Computed values

Calculations on Ta5W8Cu [P4/mmm, tetragonal] with DFT-r2SCAN yield a mass per unit volume of 17.76 g/cm3, a ΔE vs. competing phases of 54 meV per atom, an E_coh of 7.73 eV/atom and a density of states at the Fermi level of 0.48 per eV per atom.
Calculations on Si13As9 [P2/m, monoclinic] with DFT-r2SCAN yield a mass per unit volume of 3.08 g/cm3, a ΔE vs. competing phases of 29 meV per atom and an E_coh of 4.01 eV/atom.
With r2SCAN+U, we obtain for Cu4Ti3O8 [R32, rhombohedral] a mass per unit volume of 4.92 g/cm3.
With DFT-r2SCAN, we obtain for Li2Pt3Ge [P-3m1, trigonal] a mass per unit volume of 14.04 g/cm3, a ΔE vs. competing phases of 30 meV per atom, an E_coh of 4.63 eV/atom and a density of states at the Fermi level of 0.54 per eV per atom.
Calculations on GeW2O6 [C2/c, monoclinic] with r2SCAN+U yield a mass per unit volume of 8.02 g/cm3 and a ΔE vs. competing phases of 71 meV per atom.
With r2SCAN+U, we obtain for Na2Ni5CoO12 [P2/m, monoclinic] a mass per unit volume of 4.32 g/cm3 and a ΔE vs. competing phases of 11 meV per atom.
Calculations on CaThV2O8 [I-4, tetragonal] with r2SCAN+U yield a mass per unit volume of 5.50 g/cm3 and a ΔE vs. competing phases of 26 meV per atom.
Calculations on PrNdTe2 [P63mc, hexagonal] with r2SCAN+rVV10 yield a mass per unit volume of 6.94 g/cm3, a ΔE vs. competing phases of -11 meV per atom and a density of states at the Fermi level of 0.41 per eV per atom.